Calculated properties

[r²SCAN] ScIr2NiB [P4/mmm]: E_f = -0.69 eV per atom
[SevenNet-0 (machine-learned potential)] Bi1 O4 Tl1 [Cmmm] (remark: doubtful: the cells may differ in a second way, such as a distortion that only some of them made, so their differences needn't come from the stated change): E_f = -0.77 eV per atom
[GGA-PBEsol] Co1 Ni5 [Cmmm]: E_f = 0.00 eV per atom
[r²SCAN] Al1 C1 Ta1 Zr1 [Cm]: E_f = -0.68 eV per atom
[BEEF-vdW] Br1 S4 Sb2 Sc1 [C2/m]: E_f = -0.93 eV per atom
[r²SCAN] Ge1 Pb4 Se2 Te3 [R3m]: E_f = -0.46 eV per atom
[HSE] Nb1 Sb1 Ta2 [Ama2] (remark: doubtful: it includes the strain energy of another functional's geometry): E_f = -0.31 eV per atom
[GGA-PBEsol] Al1 Cu1 Te2 [I4̄2d]: E_f = -0.29 eV per atom
[RPA@r²SCAN] Ag1 Cu1 Ga2 O4 [P6̄m2]: E_f = -1.50 eV per atom
[SCAN] Al1 Ga3 N3 Sb1 [Cm] (remark: doubtful: it includes the strain energy of another functional's geometry): E_f = -0.25 eV per atom
[DFT-LDA] Ge2 Mg1 O6 Zn1 [R3]: E_f = -2.21 eV per atom
[r²SCAN] B5 In1 P3 Sb3 [P3m1]: E_f = 0.07 eV per atom
[LAK] Al1 Ga1 Ti1 [P4/nmm] (remark: doubtful: it includes the strain energy of another functional's geometry): E_f = -0.34 eV per atom
[MACE-MPA-0 (machine-learned potential)] Ag1 Mn1 Se2 [I4̄2d] (remark: not the ground state): E_f = -0.28 eV per atom
[r²SCAN] BaBiSe3 [C2/m]: E_f = -1.12 eV per atom
[r²SCAN] Cd1 Mg2 Se5 Zn2 [I4̄m2]: E_f = -1.06 eV per atom
[WC] Ba3 Ge1 O5 [P4̄3m] (remark: doubtful: it includes the strain energy of another functional's geometry): E_f = -2.49 eV per atom
[r²SCAN] Nb1 Si8 V1 W2 [P4/mmm]: E_f = -0.36 eV per atom
[PET-OMat-S (machine-learned potential)] D019 Ti3Ga [P63/mmc]: E_f = -0.32 eV per atom
[r²SCAN] ScZrS [P4/nmm]: E_f = -1.36 eV per atom
[PET-MAD-S 1.6 (machine-learned potential)] Cd1 Mg1 S1 Te1 [R3m]: E_f = -1.00 eV per atom
[PET-OMAD-S (machine-learned potential)] Hf1 W1 [Fd3̄m]: E_f = 0.11 eV per atom
[MACE-MPA-0 (machine-learned potential)] B1 Pt3 Zr1 [Pm3̄m]: E_f = -0.47 eV per atom
[HSE] As2 Hf1 Zn1 [R3̄m]: E_f = -0.52 eV per atom